At the mBJ level, AsAuCs₅P (R3m) shows a conduction-band effective mass of 0.49 m_e.
According to DFT (PBEsol), Ca₂IrZn₆ (P3̄m1) (remark: doubtful) has a N(E) within ~0.2 eV of EF of 0.332 states/eV per atom.
At the DFT (PBEsol) level, a strontium-for-neptunium substitution in NpSi₃ (P4/mmm) (1 in 8) (remark: doubtful) shows a net spin magnetisation per cell of 2.484 μ_B.
According to HSE06 hybrid DFT, the Ca₃STe₂(112̄0) surface (P3̄m1) (8.6 Å film) has a computed bandgap of 2.73 eV.
At the AM05 level, neutral antisite sulfur on the silicon sublattice in Ba₂SiS₄ (barium orthothiosilicate) (P2₁/m) (28-atom cell, from the pure elements) (remark: doubtful: it includes the strain energy of another functional's geometry) shows an E_form of 4.26 eV.
According to sX-LDA, NO₃Br (bromine mononitrate) (P2₁2₁2₁) has a computed widest band gap in the vicinity of the Fermi level of 3.633 eV and a computed E_gap (HOMO-LUMO) of 3.633 eV.
At the HSEsol level, Ag₂CSc₂ (R3̄m) shows a computed bandgap of 0.00 eV.
At the r2SCAN+SOC level, a neutral Zn vacancy (13-fold site) in Au2CuZn4 (R-3m) (28-atom cell) shows a N(E) within ~0.4 eV of EF of 0.261 states/eV per atom.
According to r2SCAN meta-GGA, AuInSc (P6̄2m) has an a-axis lattice constant of 7.640 Å, a lattice parameter c of 3.632 Å, a theoretical density of 9.678 g/cc, a mean nearest-neighbor separation of 2.845 Å and a minimum atomic pair distance r_min of 2.775 Å.
In experiments on V (bcc, Im-3m), the mean surface energy is 2.5 J/m². At the DFT (PBEsol) level, the bcc vanadium metal(001) surface (10.4 Å film) shows a surface energy σ of 2.73 J/m2.
At the DFT (PBEsol) level, the (100) surface of CaFe2SiP (I4mm) (5.8 Å film) shows a N(E) within ~0.2 eV of EF of 0.726 states/eV per atom, a spin polarisation of the electronic states near the Fermi level of -34.11 % and a largest atomic spin magnetic moment of 1.661 μ_B.
According to HSEsol, HfS₄Se₄Ti₂Zr (C2/m) has a directionally averaged hole effective mass (harmonic mean) of 0.228 m_e.
According to r2SCAN meta-GGA, Te substituting for Cu in 2H-CuAlO2 (P63/mmc) (1 in 8) has an a-axis lattice constant of 2.841 Å, a lattice parameter c of 11.61 Å, a mean dopant-site bond length (CN = 2) of 2.097 Å and a ΔV/V (per-atom volumes) of 2.487 %.
At the r2SCAN+rVV10 level, Zn2HfO4 (Pbam) (remark: doubtful: it includes the strain energy of another functional's geometry) shows a ΔHf of -2.59 eV per atom.
According to r2SCAN0, neutral antisite manganese on the titanium sublattice in Ba₃MnO₉Ti₂ (P3̄m1) (45-atom cell) has a net spin magnetisation per cell of 12 μ_B and a largest atomic spin magnetic moment of 2.788 μ_B.
At the PET-MAD-S 1.6 (machine-learned potential) level, Ta6W2SeSTe14 (Pm) (remark: doubtful: it includes the strain energy of another functional's geometry) shows a ΔH_mix relative to Ta₃WSeTe₇ (R3m) and Ta₃WSTe₇ (R3m) of -0.028 meV/atom.
At the DFT (PBEsol) level, the FeNi₄Pd(110) surface (C2/m) (9.6 Å film) shows a mean nearest-neighbor separation of 2.413 Å, a film thickness t from the outermost nuclear positions of 8.275 Å and a minimum atomic pair distance r_min of 2.365 Å.
According to PET-OMat-S+D3(BJ) (machine-learned potential), GaGeIn₇P₇ (P1) (close pair) has a defect–defect interaction energy (negative if attractive) of -0.226 eV.
At the DFT (PBEsol) level, the Ta₃W₄(001) surface (I4/mmm) (11.3 Å film) shows a surface energy σ of 3.57 J/m2.
According to DFT-LDA, a neutral P vacancy (next to 3 Ca and 4 Mg) in CaMg5P4 (P-3m1) (40-atom cell) (remark: doubtful) has a net spin magnetisation per cell of 0.000 μ_B and a largest atomic spin magnetic moment of 0.000 μ_B.
According to r2SCAN meta-GGA, a neutral native sodium interstitial in KNa₂ (P6₃/mmc) (36-atom cell) has a maximum host-atom displacement of 0.748 Å.
According to PBEsol+D3(BJ), the LiNa₂PSe₄(100) surface (I4̄) (7.1 Å film) has a valence band maximum below the vacuum level of 5.72 eV.
At the r2SCAN meta-GGA level, a neutral Sb vacancy (5-fold site) in LaIrRhSb2 (P4/nmm) (30-atom cell) shows a mean outward NN displacement Δr around the defect of -0.223 Å and a maximum host-atom displacement of 0.276 Å.
According to r2SCAN meta-GGA, a neutral vacancy on the indium sublattice in InPt₅ (C2/m) (36-atom cell) has a N(E) within ~0.4 eV of EF of 0.956 states/eV per atom.